| compound | space group | method | remark | result |
|---|---|---|---|---|
| LuNi5 | P6/mmm | HSE06 | doubtful: the run may have ended in a false, metastable or unconverged electronic or spin state | mean density of states in a window of roughly ±0.2 eV centred on E_F 0.351 states/eV per atom; spin polarization near E_F -36.96 %; maximum site-projected spin moment 0.834 Bohr magnetons |
| Ti4FeAu | P4/mmm | PBEsol+SOC | - | mean density of states in a window of roughly ±0.2 eV centred on E_F 0.651 states/eV per atom |
| Co3Si | Cmcm | LDA | - | mean density of states in a window of roughly ±0.2 eV centred on E_F 0.594 states/eV per atom; spin polarization near E_F -25.82 %; maximum site-projected spin moment 1.609 Bohr magnetons |
| Fe7Co | Fm-3m | HSE06 | - | mean density of states in a window of roughly ±0.2 eV centred on E_F 0.656 states/eV per atom; spin polarization near E_F -63.50 %; maximum site-projected spin moment 3.186 Bohr magnetons |
| Mo2WGe2 | P4/mbm | r²SCAN | - | mean density of states in a window of roughly ±0.2 eV centred on E_F 0.724 states/eV per atom; G_VRH 70.15 GPa; Young's modulus (Voigt–Reuss–Hill average) 190.9 GPa; elastic constant C11 293.2 GPa; elastic constant C12 224.5 GPa; elastic constant C13 181.3 GPa |
| LaPtGaN | P4/nmm | r²SCAN | - | mean density of states in a window of roughly ±0.2 eV centred on E_F 0.301 states/eV per atom |
| GeSi7C2 | Imm2 | mBEEF | - | mean density of states in a window of roughly ±0.2 eV centred on E_F 0.072 states/eV per atom |
| HfSnSe4 | C2/m | r2SCAN+D3(BJ) | doubtful | mean density of states in a window of roughly ±0.2 eV centred on E_F 0.176 states/eV per atom |